Calculated properties

With CCSD(T) with measured sublimation enthalpies and rev-vdW-DF2's formation energy of the solid, we obtain for IrF6(g) + 3/2 Al(CH3)3(g) → IrAl(s) + 1/2 AlF3(g) + 9/2 CH3F(g) a ΔHr at 298 K of -9.11 eV.
Calculations on RhH(PF3)4(g) + 1/4 CH3CH2OH(g) = Rh(s) + 4 PF3(g) + 1/2 CH4(g) + 1/4 H2O(g) with CCSD(T) with measured sublimation enthalpies yield a ΔHr at 298 K of 1.49 eV.
With ωB97M-V with measured sublimation enthalpies, we obtain for the reaction Ir(cod)Cp(g) + 26 HCOOH(g) → Ir(s) + 39 CO(g) + 43/2 H2(g) + 13 H2O(g) (cod: 1,5-cyclooctadiene) (remark: this method missed its lab check) a ΔHr at 298 K of 24.62 eV.
Calculations on the net reaction MoO2Cl2(gas) + 3 CH3OH(gas) → Mo(solid) + 3 HCHO(gas) + 2 HCl(gas) + 2 H2O(gas) with CCSD(T) with measured sublimation enthalpies yield a ΔHr at 298 K of 2.19 eV.
With CCSD(T) with measured sublimation enthalpies, we obtain for the reaction Ru(tmm)(CO)3(g) + 5/2 HCHO(g) → Ru(s) + 2 C2H4(g) + 11/2 CO(g) + 3/2 H2(g) (tmm: trimethylenemethane) a ΔHr at 298 K of 1.64 eV.
With CCSD(T) with measured sublimation enthalpies and rev-vdW-DF2's formation energy of the solid, we obtain for the reaction MoOCl4(g) + 5/3 Si3H8(g) → MoSi2(s) + 2 SiCl2(g) + SiO(g) + 20/3 H2(g) a ΔHr at 298 K of -2.10 eV.
Calculations on the reaction Sc(MeCp)3(g) + 3 Al(CH3)3(g) → Al3Sc(s) + 3 cyclo[C(CH2)CHCHCHCH](g) + 9/2 C2H4(g) + 6 H2(g) with ωB97M-V with measured sublimation enthalpies and rev-vdW-DF2's formation energy of the solid (remark: this method missed its lab check) yield a ΔHr at 298 K of 10.19 eV.
With CCSD(T) with measured sublimation enthalpies and rev-vdW-DF2's formation energy of the solid, we obtain for the reaction 5 AlH3(N(CH3)3)(g) + TiF4(g) → Al3Ti(s) + 2 AlHF2(g) + 5 N(CH3)3(g) + 13/2 H2(g) a ΔHr at 298 K of -0.61 eV.
With CCSD(T) with measured sublimation enthalpies and rev-vdW-DF2's formation energy of the solid, we obtain for the reaction Ni(acac)2(g) + 2/3 Si3H8(g) → NiSi2(s) + 3 C2H2(g) + 4 CO(g) + 20/3 H2(g) (acac: acetylacetonate) a ΔHr at 298 K of 8.44 eV.
Calculations on the reaction TaCp(CO)4(g) + 2 SiHCl3(g) + 9/2 H2(g) → TaSi2(s) + 5/2 C2H4(g) + 4 CO(g) + 6 HCl(g) with ωB97M-V with measured sublimation enthalpies and rev-vdW-DF2's formation energy of the solid (remark: this method missed its lab check) yield a ΔHr at 298 K of 5.14 eV.
Calculations on the reaction Ru(chd)(CO)3(g) + SiHCl3(g) → RuSi(s) + C6H6(g) + 3 CO(g) + 3 HCl(g) (chd: 1,3-cyclohexadiene) with ωB97M(2) with measured sublimation enthalpies and rev-vdW-DF2's formation energy of the solid (remark: the same calculation in ωB97M-V missed its lab check) yield a ΔHr at 298 K of 3.01 eV.
Calculations on the reaction Ti(CH3)Cl3(g) + 5 Al(CH3)2Cl(g) + 7/2 H2(g) → TiAl(s) + 4 Al(CH3)Cl2(g) + 7 CH4(g) with CCSD(T) with measured sublimation enthalpies and rev-vdW-DF2's formation energy of the solid yield a ΔHr at 298 K of -4.73 eV.
With CCSD(T) with measured sublimation enthalpies and rev-vdW-DF2's formation energy of the solid, we obtain for the reaction TiCpCl3(g) + 7/6 Si3H8(g) → TiSi2(s) + CpH(g) + 3/2 SiCl2(g) + 25/6 H2(g) a ΔHr at 298 K of 1.99 eV.